First-principles data

Crystal, Space group, System, Functional, Remark, Result
PbFCl-type BaHCl, -, n-type conduction, HSE06 with spin–orbit coupling, -, "S (600 K, doping 1e+18 cm⁻³) -508 uV/K; S (600 K, doping 1e+19 cm⁻³) -312 uV/K; S (600 K, doping 1e+20 cm⁻³) -134 uV/K"
NiP2Se6, "C2, no. 5", n-type conduction, HSE06 with spin–orbit coupling, -, "S (600 K, doping 1e+18 cm⁻³) -322 uV/K; S (600 K, doping 1e+19 cm⁻³) -494 uV/K; S (600 K, doping 1e+20 cm⁻³) -306 uV/K; S (600 K, doping 1e+21 cm⁻³) -124 uV/K"
CuAlCl4 (copper aluminum chloride), "P-42c, no. 112", n-type conduction, r2SCAN with spin–orbit coupling, -, "S (600 K, doping 1e+18 cm⁻³) -472 uV/K; S (600 K, doping 1e+19 cm⁻³) -277 uV/K; S (600 K, doping 1e+20 cm⁻³) -109 uV/K"
Ba6ZrO8, Fm-3m, electrons, r2SCAN with spin–orbit coupling, -, "S (600 K, doping 1e+18 cm⁻³) -590 uV/K; S (600 K, doping 1e+19 cm⁻³) -394 uV/K; S (600 K, doping 1e+20 cm⁻³) -223 uV/K; S (600 K, doping 1e+21 cm⁻³) -107 uV/K"
KAuS (potassium gold sulfide), "Cmcm, no. 63", n-type conduction, HSE06 with spin–orbit coupling, -, "S (600 K, doping 1e+18 cm⁻³) -522 uV/K; S (600 K, doping 1e+19 cm⁻³) -326 uV/K; S (600 K, doping 1e+20 cm⁻³) -143 uV/K; S (600 K, doping 1e+21 cm⁻³) -59 uV/K"
CaCuAs (calcium copper arsenide), "P63/mmc, no. 194", n-type conduction, HSE06 with spin–orbit coupling, -, "S (600 K, doping 1e+18 cm⁻³) -214 uV/K; S (600 K, doping 1e+19 cm⁻³) -506 uV/K; S (600 K, doping 1e+20 cm⁻³) -322 uV/K; S (600 K, doping 1e+21 cm⁻³) -152 uV/K"
Li2TaNbO6, P4mm, holes, r2SCAN with spin–orbit coupling, -, "S (600 K, doping 1e+18 cm⁻³) 785 uV/K; S (600 K, doping 1e+19 cm⁻³) 586 uV/K; S (600 K, doping 1e+20 cm⁻³) 388 uV/K; S (600 K, doping 1e+21 cm⁻³) 191 uV/K"
LaTeF, "P63/mmc, no. 194", n-type conduction, r2SCAN with spin–orbit coupling, -, "S (600 K, doping 1e+18 cm⁻³) -453 uV/K; S (600 K, doping 1e+19 cm⁻³) -261 uV/K; S (600 K, doping 1e+20 cm⁻³) -104 uV/K"
Ba3TeS2, "P-3m1, no. 164", n-type conduction, HSE06 with spin–orbit coupling, -, "S (600 K, doping 1e+18 cm⁻³) -586 uV/K; S (600 K, doping 1e+19 cm⁻³) -389 uV/K; S (600 K, doping 1e+20 cm⁻³) -200 uV/K; S (600 K, doping 1e+21 cm⁻³) -58 uV/K"
AgLaTeS, "R-3m, no. 166", n-type conduction, r2SCAN with spin–orbit coupling, -, "S (600 K, doping 1e+18 cm⁻³) -667 uV/K; S (600 K, doping 1e+19 cm⁻³) -469 uV/K; S (600 K, doping 1e+20 cm⁻³) -272 uV/K; S (600 K, doping 1e+21 cm⁻³) -96 uV/K"
La2CaB10O19, "C2, no. 5", hole transport, r2SCAN with spin–orbit coupling, "The holes are so heavy that they may hop rather than move in bands, which the calculation assumes", "S (600 K, doping 1e+18 cm⁻³) 884 uV/K; S (600 K, doping 1e+19 cm⁻³) 686 uV/K; S (600 K, doping 1e+20 cm⁻³) 488 uV/K; S (600 K, doping 1e+21 cm⁻³) 292 uV/K"
AgBO2, I-42d, electrons, r2SCAN with spin–orbit coupling, -, "S (600 K, doping 1e+18 cm⁻³) -491 uV/K; S (600 K, doping 1e+19 cm⁻³) -295 uV/K; S (600 K, doping 1e+20 cm⁻³) -122 uV/K"
Y6NiBr10 (yttrium nickel bromide), "P-1, no. 2", n-type conduction, r2SCAN with spin–orbit coupling, "The undoped crystal's own electrons and holes change the coefficient by 10 μV/K or more up to 10¹⁸ per cm³ at 600 K and up to 10¹⁹ at 900 K, and the second set's often at heavier doping and lower temperature too. Those values hang on the gap, and on giving electrons and holes the same relaxation time. r2SCAN usually makes a gap too narrow. HSE06 gives these bands a gap of 0.86 eV", "S (600 K, doping 1e+18 cm⁻³) -471 uV/K; S (600 K, doping 1e+19 cm⁻³) -454 uV/K; S (600 K, doping 1e+20 cm⁻³) -266 uV/K; S (600 K, doping 1e+21 cm⁻³) -92 uV/K"
ordered Sr0.25Ca0.75HfO3, "Pm, no. 6", n-type conduction, HSE06 with spin–orbit coupling, -, "S (600 K, doping 1e+18 cm⁻³) -601 uV/K; S (600 K, doping 1e+19 cm⁻³) -404 uV/K; S (600 K, doping 1e+20 cm⁻³) -224 uV/K; S (600 K, doping 1e+21 cm⁻³) -101 uV/K"
Sr3Ta2O8, C2/c, electrons, r2SCAN with spin–orbit coupling, -, "S (600 K, doping 1e+18 cm⁻³) -750 uV/K; S (600 K, doping 1e+19 cm⁻³) -551 uV/K; S (600 K, doping 1e+20 cm⁻³) -354 uV/K; S (600 K, doping 1e+21 cm⁻³) -159 uV/K"
Lu2TiO5 (lutetium titanium oxide), "Cmcm, no. 63", hole transport, r2SCAN with spin–orbit coupling, -, "S (600 K, doping 1e+18 cm⁻³) 719 uV/K; S (600 K, doping 1e+19 cm⁻³) 521 uV/K; S (600 K, doping 1e+20 cm⁻³) 324 uV/K; S (600 K, doping 1e+21 cm⁻³) 136 uV/K"
mullite-type Al4Bi2O9, -, n-type conduction, r2SCAN with spin–orbit coupling, -, "S (600 K, doping 1e+18 cm⁻³) -544 uV/K; S (600 K, doping 1e+19 cm⁻³) -348 uV/K; S (600 K, doping 1e+20 cm⁻³) -167 uV/K; S (600 K, doping 1e+21 cm⁻³) -60 uV/K"
MgAg2SiTe4, "I-42m, no. 121", hole transport, HSE06 with spin–orbit coupling, -, "S (600 K, doping 1e+18 cm⁻³) 550 uV/K; S (600 K, doping 1e+19 cm⁻³) 358 uV/K; S (600 K, doping 1e+20 cm⁻³) 195 uV/K; S (600 K, doping 1e+21 cm⁻³) 90 uV/K"
ordered AlSb0.5P0.5, "I-42d, no. 122", n-type conduction, HSE06 with spin–orbit coupling, -, "S (600 K, doping 1e+18 cm⁻³) -555 uV/K; S (600 K, doping 1e+19 cm⁻³) -358 uV/K; S (600 K, doping 1e+20 cm⁻³) -177 uV/K; S (600 K, doping 1e+21 cm⁻³) -58 uV/K"
BaSi7N10, "Pc, no. 7", n-type conduction, r2SCAN with spin–orbit coupling, -, "S (600 K, doping 1e+18 cm⁻³) -561 uV/K; S (600 K, doping 1e+19 cm⁻³) -364 uV/K; S (600 K, doping 1e+20 cm⁻³) -175 uV/K; S (600 K, doping 1e+21 cm⁻³) -44 uV/K"
RuC4O4, "Ibam, no. 72", n-type conduction, r2SCAN with spin–orbit coupling, -, "S (600 K, doping 1e+18 cm⁻³) -824 uV/K; S (600 K, doping 1e+19 cm⁻³) -626 uV/K; S (600 K, doping 1e+20 cm⁻³) -427 uV/K; S (600 K, doping 1e+21 cm⁻³) -228 uV/K"
La2ZnSnS5 (lanthanum zinc tin sulfide), "Cmc21, no. 36", n-type conduction, HSE06 with spin–orbit coupling, -, "S (600 K, doping 1e+18 cm⁻³) -573 uV/K; S (600 K, doping 1e+19 cm⁻³) -375 uV/K; S (600 K, doping 1e+20 cm⁻³) -186 uV/K; S (600 K, doping 1e+21 cm⁻³) -40 uV/K"
MgZn3F8, Cm, electrons, r2SCAN with spin–orbit coupling, -, "S (600 K, doping 1e+18 cm⁻³) -501 uV/K; S (600 K, doping 1e+19 cm⁻³) -305 uV/K; S (600 K, doping 1e+20 cm⁻³) -129 uV/K"
LiBaSb (lithium barium antimonide), "P63/mmc, no. 194", hole transport, r2SCAN with spin–orbit coupling, "The undoped crystal's own electrons and holes change the coefficient by 10 μV/K or more up to 10¹⁸ per cm³ at 900 K, and the second set's often at heavier doping and lower temperature too. Those values hang on the gap, and on giving electrons and holes the same relaxation time. r2SCAN usually makes a gap too narrow. HSE06 gives these bands a gap of 1.04 eV", "S (600 K, doping 1e+18 cm⁻³) 500 uV/K; S (600 K, doping 1e+19 cm⁻³) 306 uV/K; S (600 K, doping 1e+20 cm⁻³) 134 uV/K; S (600 K, doping 1e+21 cm⁻³) 41 uV/K"